{"formula": "Ag1 Pt1 Sc1", "sg": "P4/nmm", "case": "(001) face, thickness t = 8.7 Å", "xc": "HSE06 hybrid DFT", "DOS within ~0.2 eV of E_F [states/eV per atom]": 0.490}
{"formula": "S2 Y1", "sg": "P2₁/c", "case": "(001) face, thickness t = 3.9 Å", "xc": "r2SCAN meta-GGA", "conduction band minimum below the vacuum level [eV]": 3.58}
{"formula": "Ga1 Ti3 Zn2", "sg": "Cmmm", "case": "(100) face, thickness t = 7.9 Å", "xc": "vdW-DF2", "DOS within ~0.2 eV of E_F [states/eV per atom]": 1.219}
{"formula": "Al1 Mg2 Pd5", "sg": "Pbam", "case": "Pb substitutional on Mg, 1 out of 8", "xc": "r²SCAN+SOC", "DOS within ~0.4 eV of E_F [states/eV per atom]": 0.232}
{"formula": "Bi4 Ge1 Sn1 Te8", "sg": "P2/m", "case": "sheet, 2-layer-thick film", "xc": "r2SCAN meta-GGA", "IP [eV]": 5.04}
{"formula": "Mg1 S3 Te3 Zn5", "sg": "P3m1", "case": "I substitutional on S (next to 4 Zn), 1 out of 9", "xc": "DFT (PBEsol)", "substitution energy E_sub [eV]": 1.30}
{"formula": "Ni3 Pd1 Pt2", "sg": "P3m1", "case": "(112̄0) face, thickness t = 5.3 Å", "xc": "HSE06 hybrid DFT", "calculated bandgap energy [eV]": 0.00}
{"formula": "Hf3Pd4", "sg": "R-3", "case": "neutral Hf-on-Pd antisite (14-fold site), 28-atom cell", "xc": "PBEsol+DMFT", "max. long-lived d moment (PM state) [μB]": 0.022, "maximum short-time (τ = 0) d-shell moment [μB]": 0.832}
{"formula": "BaInP", "sg": "Pnma", "case": "(100) surface, 7.6 Å film", "xc": "r²SCAN+SOC", "calculated bandgap energy [eV]": 0.00}
{"formula": "TiTa2Mo3", "sg": "P4/mmm", "xc": "DFT (PBEsol)", "volume per atom [A^3/atom]": 16.0}
{"formula": "Ta1 Ti1 W2", "sg": "P3̄m1", "case": "neutral missing W atom (next to 4 Ti and 4 W), 36 atoms per supercell, pure elements as reference", "xc": "HSE06 hybrid DFT", "remark": "doubtful: it includes the strain energy of another functional's geometry", "E_form [eV]": 4.12}
{"formula": "Br2 Cl4 Pt1 Tl2", "sg": "I4/mmm", "case": "Sb substitutional on Pt, 1 out of 4", "xc": "r2SCAN meta-GGA", "net spin magnetization integrated over the cell [μB]": 1, "maximum site-projected spin moment [μB]": 0.194}
{"formula": "Cd4 S4 Se1 Zn1", "sg": "P1", "xc": "DFT (PBEsol)", "heat of formation [eV atom⁻¹]": -0.65}
{"formula": "Fe4 Hf3 Zr1", "sg": "P4/mmm", "case": "(110) face, thickness t = 6.6 Å", "xc": "DFT (PBEsol)", "total magnetic moment per atom [μB/atom]": 0.30}
{"formula": "Ge2 Se10 Sn3", "sg": "P3̄m1", "case": "neutral missing Se atom (site 1 of 5), supercell size: 45 atoms", "xc": "HISS", "DOS within ~0.4 eV of E_F [states/eV per atom]": 0.236}
{"formula": "Ni5 Pd1", "sg": "P6̄m2", "case": "(112̄0) face, thickness t = 7.6 Å", "xc": "vdW-DF-C09", "remark": "doubtful: it includes the strain energy of another functional's geometry", "surface energy [J m⁻²]": 2.65}
{"formula": "Co4 Fe1 Ni8", "sg": "C2/m", "case": "(100) face, thickness t = 11.6 Å", "xc": "DFT (PBEsol)", "surface energy [J m⁻²]": 2.96}
{"formula": "F6 Mg1 Mn1 Rb2", "sg": "P4/mmm", "xc": "DFT (PBEsol)", "remark": "not the ground state", "G_VRH [GPa]": 37.64, "Young's modulus (Voigt–Reuss–Hill average) [GPa]": 96.12, "c11 [GPa]": 122.2, "c12 [GPa]": 47.41, "c13 [GPa]": 45.84, "c33 [GPa]": 123.8}
{"formula": "Fe4 Hf7 Ta4 Ti1", "sg": "C2/m", "xc": "DFT (PBEsol)", "remark": "doubtful: it relaxed to a cell whose proportions differ from the given one's by over 8%", "heat of formation [eV atom⁻¹]": -0.07}
{"formula": "Pt1 Zn1 Zr1", "sg": "P6̄2m", "xc": "PET-MAD-S 1.6 (machine-learned potential)", "volume per atom [A^3/atom]": 17.3}
{"formula": "Al3 As4 In3 Sb2", "sg": "Cm", "case": "Sn substitutional on In (next to 2 As and 2 Sb), 1 out of 9", "xc": "PET-OMat-S (machine-learned potential)", "substitution energy E_sub [eV]": 0.32}
{"formula": "LaNiRuGe2", "sg": "I-4m2", "case": "(100) surface, 12.2 Å film", "xc": "HSE06 hybrid DFT", "calculated bandgap energy [eV]": 0.00}
{"formula": "Mg2Sc2Pt3", "sg": "R-3m", "xc": "SevenNet-0 (machine-learned potential)", "c44 [GPa]": 24.55, "polycrystalline Poisson's ratio ν (Hill average)": 0.374, "polycrystalline longitudinal sound velocity [km s⁻¹]": 3.794, "polycrystalline transverse sound velocity [km s⁻¹]": 1.702, "θ_D from elastic constants [K]": 213.6}
{"formula": "Ac1 I1 Tl1", "case": "sheet", "xc": "HISS", "calculated widest gap in the density of states around E_F [eV]": 0.769, "calculated energy separation between the highest filled and lowest empty states [eV]": 0.769}